Simulation summary

When Pb<sub>5</sub>Ge<sub>7</sub> (C2) is calculated with PET-OMat-S (machine-learned potential) (remark: doubtful: it relaxed to a cell whose proportions differ from the given one's by over 8%), the Hill-averaged shear modulus G<sub>H</sub> is 4.42 GPa, the E<sub>VRH</sub> is 12.77 GPa, the Poisson's ratio (Voigt–Reuss–Hill average) is 0.446, the v<sub>L</sub> (polycrystal) is 2.380 km s⁻¹, the polycrystalline transverse sound velocity is 0.742 km s⁻¹ and the θ<sub>D</sub> from the mean sound velocity is 84.26 K.
We ran PBE on ordered Si<sub>0.5</sub>Sn<sub>0.5</sub> (P-6m2) and found that its Hill-averaged shear modulus G<sub>H</sub> is 36.47 GPa, its E<sub>VRH</sub> is 89.69 GPa, its second-order elastic constant C<sub>11</sub> is 111.5 GPa, its second-order elastic constant C<sub>12</sub> is 32.39 GPa, its second-order elastic constant C<sub>13</sub> is 20.20 GPa and its second-order elastic constant C<sub>33</sub> is 128.8 GPa.